Calculated properties

Task: estimate the ωB97M-V//ωB97X-D3(BJ) result for gaseous Cu(nacnac)(CNMe) (name: (N,N'-dimethyl-2,4-pentanediiminato)(methyl isocyanide)copper).
Answer: N 2p character of the orbital vacated on vertical ionization 47 %, C 2p character of the orbital vacated on vertical ionization 44 %, H 1s character of the orbital vacated on vertical ionization 6 % and RMS radius of the vertically ionized orbital 2.1 Å

Task: estimate the ωB97M-V//ωB97X-D3(BJ) result for gaseous Sn(OH)(iPr-amd) (name: (N,N'-diisopropylacetamidinato)(hydroxo)tin).
Answer: N 2p character of the orbital vacated on vertical ionization 85 %, C 2p character of the orbital vacated on vertical ionization 7 % and RMS radius of the vertically ionized orbital 1.9 Å

Q: What does ωB97M-V//ωB97X-D3(BJ) give for gaseous Y(iPr-fmd)3 (name: tris(N,N'-diisopropylformamidinato)yttrium)?
A: The N 2p character of the orbital vacated on vertical ionization is 85 %, the C 2p character of the orbital vacated on vertical ionization is 8 % and the RMS radius of the vertically ionized orbital is 1.9 Å.